Calculated properties

Formula & Space group & Case & Theory & Remark & Result \\
\hline
ZnPt3O6 & Cmmm & - & r2SCAN meta-GGA & - & nearest neighbours (Pt–O) 1.97 Å; nearest neighbours (Zn–O) 2.17 Å \\
CaGeSiO5 & C2/c & Si-site Al & HSE06 hybrid DFT & further charges may be stable & transition level above valence band (+1/0) 0.50 eV; transition level below conduction band (+1/0) 5.22 eV; transition level above valence band (0/-1) 0.83 eV; transition level below conduction band (0/-1) 4.89 eV \\
SiS2 & P21/c & Si-site B & r2SCAN+rVV10 with HSE06 band edges & - & zero phonon line (electron capture at charge 0) 2.60 eV; relaxation energy (electron capture at charge 0) 0.59 eV; mean phonon energy (electron capture at charge 0) 50 meV; lower bound on the Huang Rhys factor (electron capture at charge 0) 11.9; classical barrier to nonradiative capture (electron capture at charge 0) 1.69 eV; emission peak if radiative (electron capture at charge 0) 2.00 eV \\
chalcopyrite CdSnAs2 & - & As-site O, in the growth limit that most favours this defect & r2SCAN+rVV10 with HSE06 band edges & - & formation energy with Fermi level at valence band top (charge +1) 1.24 eV; formation energy with Fermi level at valence band top (charge 0) 1.51 eV; formation energy with Fermi level at valence band top (charge -1) 2.12 eV \\
Mg3ZnO4 & P4/mmm & interstitial H, in the growth that favours it most & r2SCAN with HSE06 band edges & further charges may be stable & formation energy with Fermi level at valence band top (charge +1) -0.15 eV; formation energy with Fermi level at valence band top (charge -1) 7.38 eV \\
Se2S & C2 & S-site Cl, in the growth limit that most favours this defect & r2SCAN+rVV10 with HSE06 band edges & - & formation energy with Fermi level in mid gap 1.33 eV \\
CaBi2O5(023) surface & Cmcm & outermost layer O, subsurface O and O & r2SCAN meta-GGA & - & surface energy 0.49 J/m² \\
Cu2Hg0.75Mn0.25SiSe4 & Pmn21 & random mixed crystal & r2SCAN meta-GGA & - & formation energy -0.39 eV per atom \\
BiGaTe & Cm & - & r2SCAN+rVV10 & - & energy above hull 85 meV/atom; cohesive energy 2.89 eV/atom; density 7.25 g/cm³; formation energy with spin-orbit coupling -0.174 eV/atom \\
Ag2Al2Te3Se(110) surface & C2 & outermost layer Te, subsurface Al, Te and Al, from the bulk band edges & r2SCAN+rVV10 & - & ionization energy 5.59 eV \\
beta-Ga2O3 & C2/m & C on O's site next to In on Ga's site & r2SCAN meta-GGA & C_O–In_Ga(+4) may not be converged & binding energy (positive if they attract) (C_O(+4) + In_Ga(0) → C_O–In_Ga(+4)) -0.35 eV \\
MgZn7O8 & Cm & interstitial Zn & r2SCAN with HSE06 band edges & further charges may be stable & transition level above valence band (+2/+1) 2.64 eV; transition level below conduction band (+2/+1) 0.18 eV; transition level above valence band (+1/0) 2.77 eV; transition level below conduction band (+1/0) 0.04 eV \\
diamond cubic Si & Fd-3m & Ge on Si's site next to Sb on Si's site & HSE06 hybrid DFT & - & binding energy (positive if they attract) (Fermi level at the valence band's top) 0.02 eV; binding energy (positive if they attract) (Fermi level at mid-gap) 0.02 eV; binding energy (positive if they attract) (Fermi level at the conduction band's bottom) 0.02 eV; binding energy (positive if they attract) (between neutral defects) 0.02 eV \\
K2SrIn7(100) surface & Cmcm & outermost layer K2SrIn7, subsurface K2SrIn7 & r2SCAN meta-GGA & - & work function 3.37 eV \\
rutile GeO2 & - & interstitial F (F_i) diffusion, singly positive & RPA+ on r2SCAN's orbitals & this method missed its lab check & migration barrier (along [1 -1 0]) 1.73 eV \\
Ba3In2O5Cl2(001) surface & I4/mmm & outermost layer Cl, subsurface Ba & r2SCAN meta-GGA & - & outer atoms move out from slab middle (Cl) 0.00 Å \\